| crystal | space group | method | remark | magnetic moment [μB/atom] |
|---|---|---|---|---|
| CaTl2Bi | P4/mmm | r2SCAN+rVV10 | - | 0.0 |
| PrAlGe2 | P-3m1 | DFT-r2SCAN | 4f moments left out | 0.0 |
| Zn7PtGe8As12P4 | P1 | DFT-r2SCAN | - | 0.0 |
| ordered Ta2.5Nb0.5C2 | C2/m | DFT-r2SCAN | - | 0.0 |
| CuIr | R-3m | DFT-r2SCAN | the magnetic order is undecided | 0.2 |
| Sn4Sr3Sb | I4/mcm | r2SCAN+rVV10 | - | 0.0 |
| Ti3Zr12Ba16GeO48 | Fm-3m | r2SCANh | - | 0.0 |
| WRb2F6 | P-3m1 | DFT-r2SCAN | the magnetic order is undecided | 0.2 |
| TiBa2S4 | Pnma | DFT-r2SCAN | - | 0.0 |
| ordered V3Sn0.75Si0.25 | Pmmm | DFT-r2SCAN | - | 0.0 |
| Ba2SiTe2S2 | P2_1/m | r2SCAN+rVV10 | - | 0.0 |
| Zr6ZnN4 | Cmcm | r2SCAN+rVV10 | - | 0.0 |
| Ga2Ti3C2 | P-3m1 | DFT-r2SCAN | - | 0.0 |
| WZ indium(III) arsenide | - | r2SCANh | - | 0.0 |
| α-GeTe | R3m | vdW-DF3-opt2 | - | 0.0 |
| Al3Ni2La | P6/mmm | DFT-r2SCAN | - | 0.0 |
| TaSi | P4/nmm | DFT-r2SCAN | - | 0.0 |
| Al3TaZr4 | I4/mcm | DFT-r2SCAN | - | 0.0 |
| Zn2Hg3Se4S | Imm2 | r2SCAN+rVV10 | - | 0.0 |
| GaInSeS | R3m | r2SCAN+rVV10 | - | 0.0 |
| B2 CdCa | Pm-3m | DFT-r2SCAN | - | 0.0 |
| Zn11Mg2 | Pm-3 | DFT-r2SCAN | - | 0.0 |
| SnCo2Er2 | Immm | DFT-r2SCAN | 4f moments left out | 0.3 |
| LaPtAu | Pmma | r2SCAN+rVV10 | - | 0.0 |
| Al5Cu6 | Cmm2 | DFT-r2SCAN | - | 0.0 |
| thortveitite-type cadmium pyroarsenate | C2/m | DFT-r2SCAN | - | 0.0 |
| ordered AgTe1.5S0.5 | Cc | DFT-HSE06 | - | 0.0 |
| Er2Ba3O5I2 | I4/mmm | DFT-r2SCAN | 4f moments left out | 0.0 |
| Li12K3RbSi4O16 | I4/m | DFT-PBEsol | - | 0.0 |
| Ru3LuB2 | P6/mmm | DFT-r2SCAN | - | 0.0 |
| ThBeN | Cmcm | DFT-r2SCAN | - | 0.0 |
| Th2HTe3 | Pnma | DFT-r2SCAN | - | 0.0 |